Simulation summary

| Formula | Space group | System | Functional | Remark | Result | experiment |
|---|---|---|---|---|---|---|
| Ag2Hg2TiF18 | P-3, #147 | - | r2SCAN+rVV10 | - | K_0 24 GPa | - |
| NbNF | P4/mmm, #123 | - | r2SCAN meta-GGA | - | K_0 237 GPa | - |
| YHf5Zr9O29Cl | P1, #1 | - | SCAN | - | magnetic moment per atom 0.00 Bohr magnetons per atom | - |
| Li4WO5 | P-1, #2 | neutral O vacancy, O-rich | r2SCAN+U | - | defect formation energy 5.66 eV | - |
| Nb2PtTe4 (001) | C2/m, #12 | - | r2SCAN meta-GGA | - | vacuum work function 4.75 eV | - |
| UPt6Al | Cmmm, #65 | - | r2SCAN meta-GGA | - | mass density 18.24 g/cm3; decomposition energy (negative if stable) 52 meV per atom; E_coh 6.15 eV atom⁻¹; DOS at the Fermi level 0.55 per eV per atom | - |
| Na2ZnSiSe4 | P4/nbm | - | r2SCAN+rVV10 | - | magnetic moment per atom 0.00 Bohr magnetons per atom | - |
| AgCuZnSiS4 (120) | P21/c, #14 | - | the study of adsorption in HSE06 (starting from r2SCAN's structures) | - | HSE06 adsorption energy of CO -0.52 eV | - |
| TaNiP | Pnma | (210) surface | r2SCAN meta-GGA | on (210), C next to Ta, H to Ni and Ta | r2SCAN energy of CH4 fragments coadsorbed on neighboring sites -0.55 eV | - |
| CaZr(BO3)2 | R-3 | - | r2SCAN meta-GGA | - | mass density 3.64 g/cm3; E_coh 6.89 eV atom⁻¹ | - |
| (As2H4)(H2S)6(As4S4)4 | P-1, #2 | neutral As vacancy | r2SCAN+rVV10 | - | vacancy-induced change in total magnetic moment 1 μ_B | - |
| AlGeSe | R-3m, #166 | - | HSE06 hybrid DFT | - | calculated electronic band gap 1.38 eV | - |
| SrCuSbS3 (110) | Pmn21, #31 | slab: large | the study of adsorption in HSE06+D4 (starting from r2SCAN+rVV10's structures) | - | energy of adsorption of CO from the D4-corrected HSE06 hybrid functional -0.76 eV | - |
| Ca15ZnO16 | F-43m, #216 | - | r2SCAN0 | - | calculated electronic band gap 6.58 eV | - |
| HgBe7Te8 | C2, #5 | - | r2SCAN+rVV10 | - | magnetic moment per atom 0.00 Bohr magnetons per atom | - |
| Ba7CuBi2 | Cmc21, #36 | - | r2SCAN+rVV10 | - | ΔE_f -0.57 eV atom⁻¹ | - |
| ZnFe5O9 | P21/c | (100) surface, on: anion | r2SCAN+U | - | energy of adsorption E_ad of H bound to an anion -2.36 eV | - |
| La2Pd6Ge | Fm-3m, #225 | - | r2SCAN meta-GGA | - | magnetic moment per atom 0.00 Bohr magnetons per atom | - |
| PtGeO3 | Pnma, #62 | spin-paired calculation | r2SCAN+U | - | mass density 8.95 g/cm3 | - |
| Y8AgIn7O24 (01-1) | P-1, #2 | - | r2SCAN meta-GGA | - | γ_surf 1.12 J m-2 | - |
| ZnInAsSe | R3m, #160 | - | HSE06 hybrid DFT | - | calculated minimum direct band gap 1.02 eV; calculated E_g (with SOC) 0.89 eV | - |
| Ag2HgSnTe4 | P3m1 | - | r2SCAN+rVV10 | with most of the surface rearranged | equilibrium crystal shape (ECS) elongation 1 | - |
| RaTm2Se4 | Pnma | - | r2SCAN meta-GGA | - | ΔE_f -2.25 eV atom⁻¹ | - |
| Sc2Mg7Sn | P4/mmm | - | r2SCAN meta-GGA | the magnetic order is undecided | magnetic moment per atom 0.00 Bohr magnetons per atom | - |
| TlHgInTe4 | I-4, #82 | - | r2SCAN+rVV10 | - | average volume per atom 35.4 Å3/atom | - |
| Sc7GaN7 | P4/mmm, #123 | - | r2SCAN meta-GGA | - | decomposition energy (negative if stable) 93 meV per atom; DOS at the Fermi level 0.13 per eV per atom | - |
| MgW5O16 | Pc, #7 | - | r2SCAN+U | - | ΔE_f -2.15 eV atom⁻¹ | - |
| Ta2VO6 | I41/amd, #141 | - | HSE06 hybrid DFT | - | mass density 7.47 g/cm3; decomposition energy (negative if stable) 92 meV per atom | - |
| Hg3(BF4)AsS | P3m1, #156 | - | r2SCAN+rVV10 | - | ΔE_f -1.65 eV atom⁻¹ | - |
| FeSi | P6/mmm, #191 | - | r2SCAN meta-GGA | - | magnetic moment per atom 0.00 Bohr magnetons per atom | FeSi (phase not stated): saturation moment per atom 0.1 μB (5 K, disordered alloy, per Fe atom, magnetisation measurements) |
| Sc6GeS3 (001) | P21/m, #11 | - | r2SCAN+rVV10 | - | γ_surf 1.30 J m-2 | - |
| K4BaTeBr4 | I4/m, #87 | - | HSE06 hybrid DFT | - | calculated electronic band gap 3.10 eV | - |